DFT results

LDA predicts that Bi2 Ga2 Te3 (space group R-3m) has an E_form of -0.1 eV atom⁻¹.
PBEsol gives Al1 In2 Sb3 (space group P3m1) (remark: doubtful: the gap is so narrow that the bands may be crossed or inverted) a calculated band gap of 0.1 eV.
PBE+U predicts that Fe4 La1 O12 Sm3 (space group Pm) has an E_form of -2.9 eV atom⁻¹.
rev-vdW-DF2 predicts that Ga2 S1 Se1 (space group P-6m2) ((0001) biaxial strain, ε = -3.6%) has a m_h* (harmonic average over directions) of 0.355 m_e, a strain energy of 25.44 meV atom⁻¹ and an average in-plane normal stress (+ tensile, − compressive) of -5.005 GPa.
LDA predicts that Co5 Cu1 (space group P-62m) (+3.6% uniaxial deformation along [1-100], cell otherwise fixed) has a calculated band gap of 0.0 eV.
PET-OMat-S (machine-learned potential) gives Sb2 Ta3 V3 (space group Pmm2) (remark: without LO-TO splitting) a top zone-centre optical mode of 250 cm-1.
LDA gives Ni2 Sb1 Ti1 (space group P63/mmc) (at the lattice parameters of HfNi2Sb) a density of states within about 0.2 eV of the Fermi energy of 0.840 states/eV per atom.
PBE0@PBE gives H1 Na1 O1 (space group Pbcm) a calculated band gap of 6.0 eV.
PBEsol predicts that C2 Mo1 Nb2 Ti1 (space group Cm) has an E_form of -0.5 eV atom⁻¹.
PBE predicts that Nb4AlC3 MAX phase (at a pressure of 2 GPa) has a density of states within about 0.4 eV of the Fermi energy of 0.295 states/eV per atom.
WC gives Mn1 Pt1 (space group P4/mmm) (remark: doubtful: the run may have ended in a false, metastable or unconverged electronic or spin state) a density of states within about 0.4 eV of the Fermi energy of 0.596 states/eV per atom and a highest spin moment of any atom of 3.469 μB. In experiments on it, the ordered moment is 4.3 μB (tetragonal, for Mn, 290 K).
r2SCAN predicts that B5AlN6 (space group R3) has an atomic volume of 7 Å3/atom.